Simulation summary

Task: estimate the hybrid DFT (HSE06) result for orthorhombic manganese sulfide (MnS) (No. 36) (+1.5% strain applied along the [100] axis).
Answer: maximum local spin moment 4.327 Bohr magnetons
In experiments on unstrained MnS (α, Fm-3m), the ordered moment is 5 μB (for Mn, low temperature, neutron diffraction).

Q: What does mBJ give for rhombohedral ScLaBiFeO6 (No. 146) ((0001) plane strained biaxially by +0.8%)?
A: The maximum local spin moment is 4.107 Bohr magnetons.